Calculated properties

| Crystal | Case | Functional | Remark | log10(k_obs/s⁻¹) under pseudo-first-order conditions, 100 Pa co-reactant, 200 °C | log10(k_obs/s⁻¹) under pseudo-first-order conditions, 100 Pa co-reactant, 300 °C | log10(k_obs/s⁻¹) under pseudo-first-order conditions, 100 Pa co-reactant, 400 °C |
|---|---|---|---|---|---|---|
| gas-phase reaction SiMe3(NC4H8) + NH3 → SiMe2(NH2)(NC4H8) + CH4 | NC4H8: pyrrolidino | transition-state theory on CCSD(T)//PBE0-D3(BJ) | not checked against measurements; the barrier from the reactants' complex may be much higher | -21.7 | -17.6 | -14.6 |
| gas-phase reaction Co(MeCp)2 + H2O → Co(MeCp)(OH) + MeCpH | - | transition-state theory on PBE0-D3(BJ) | not checked against measurements; a ground state's spin is unsure; the products need a change of spin; the barrier from the reactants' complex may be much higher | -9.1 | -7.1 | -5.6 |
| gas-phase reaction TiF4 + SiH4 → TiHF3 + SiH3F | - | transition-state theory on r²SCAN-D4//PBE0-D3(BJ) | not checked against measurements | -7.8 | -5.8 | -4.4 |
| gas-phase reaction Mo(NtBu)2(NMe2)2 + NH3 → Mo(NtBu)2(NH2)(NMe2) + HNMe2 | - | transition-state theory on ωB97M-V//PBE0-D3(BJ) | not checked against measurements; the barrier from the reactants' complex may be much higher | -3.9 | -2.9 | -2.1 |
| gas-phase reaction PCl3 + H2O → PCl2(OH) + HCl | - | transition-state theory on ωB97M-V//PBE0-D3(BJ) | not checked against measurements; the barrier from the reactants' complex may be much higher | -17.0 | -13.5 | -11.1 |
| the gas-phase reaction Ni(MeCp)2 + H2O → Ni(MeCp)(OH) + MeCpH | - | transition-state theory on ωB97M-V//PBE0-D3(BJ) | not checked against measurements; the barrier from the reactants' complex may be much higher | -8.9 | -6.9 | -5.5 |
| the gas-phase reaction Zr(MeCp)2Me(OMe) + H2O → Zr(MeCp)2Me(OH) + MeOH | - | transition-state theory on ωB97M(2)//PBE0-D3(BJ) | not checked against measurements; the saddle lies below the separated products; the barrier from the reactants' complex may be much higher | -0.4 | 0.0 | 0.2 |
| the gas-phase reaction AlMe2Cl + H2O → AlMeCl(OH) + CH4 | - | transition-state theory on CCSD(T)//PBE0-D3(BJ) | not checked against measurements; the reactants first form a complex; the barrier from the reactants' complex may be much higher | 2.9 | 2.8 | 2.8 |